Cd₃MnSe₄ (space group I-42m)
functional: r²SCAN
calculated direct band gap: 1.24 eV

La5C2I9 (space group P-1)
functional: HSE
calculated direct band gap: 0.84 eV

TlThF5 (space group C2/m)
functional: HSE
calculated direct band gap: 5.59 eV

Lu₂MgO₄ (space group Pbam)
functional: HSE
calculated direct band gap: 4.47 eV
ρ_calc: 8.86 g/cm^3